| formula | system | method | remark | ε(-1/-2) above the valence band of orthorhombic-phase HfO<sub>2</sub> [eV] |
|---|---|---|---|---|
| H atom in an interstitial position near the boundary between orthorhombic HfO<sub>2</sub>(100) and amorphous SiO<sub>2</sub> | 4.0 Å into the orthorhombic HfO2 from interface 2, bonded to 1 O at charge +1, bonded to 3 Hf at charge -2 | DFT (r2SCAN) | one site in one model; one charge is only metastable; its depth differs with its charge; the same calculation in HSE06 missed its lab check | 5.33 |